At the DFT-PBEsol level, neutral antisite Ru on the Zr sublattice (Ru$_\text{Zr}$) (site 3 of 3) in orthorhombic Zr$_5$Ru$_6$Al (Immm) (24-atom cell, chemical potentials of the pure elements) shows a formation energy of 2.8 eV. According to DFT-PBEsol, tetragonal CdSiP$_2$ (I$\bar{4}$2d) has a volume of 21 Å³/atom. At the r2SCAN+D3(BJ)-ATM level, a neutral Rh interstitial in La6RuIr2Rh (R3) (30-atom cell, from the pure elements) shows a formation energy of -0.9 eV. According to DFT-HSE06, neutral interstitial Fe (Fe$_\text{i}$) in triclinic Fe$_9$O$_{10}$ (P$\bar{1}$) (38-atom host supercell) (remark: not the ground state) has a density of states within about 0.4 eV of the Fermi level of 0.061 states/eV per atom, a spin polarisation near the Fermi level of -100 %, a net spin moment of the cell of 78 μB and a largest spin moment on one atom of 3.889 μB.